DFT results

Within HSE06 ΔSCF on r²SCAN+rVV10 geometries, a surface Hf atom (bonded to 6 O, and to F of the adsorbate; 3.1 Å below the adsorbate-free surface's top heavy atom) beside reacted CF2 (turned into CHF2 (with H from the slab, on Hf and O)) on amorphous HfO2 bearing 6.7 OH groups per square nanometer (coverage 0.84 per nm²) (remark: its lab check passed, but had no case like this; one small patch, and a learned potential made the glass; other products may be lower; less sure for a transition metal in a compound) is found to have a ΔEB(Hf 4f7/2) relative to the substrate line of 0.67 eV.
Within PBEsol ΔSCF on r²SCAN+rVV10 geometries, a Hf atom (bonded to 3 N and 2 C, and to 2 O of the surface) of intact adsorbed HfCp(NMe2)3 on hydroxylated m-ZrO2(-111) slab with 4.5 bridge-bonded OH per nm² of surface (coverage 0.75 per nm²) (remark: not checked against measurements; partly dissociated, with a bond stretched by over 18%; at best metastable, as a reacted form is lower; a bond of the surface opens; less sure for a transition metal in a compound) is found to have a Hf 4f7/2 core-level shift relative to Hf bonded to 3 N and 5 C in gas-phase HfCp(NMe2)3 of 0.17 eV.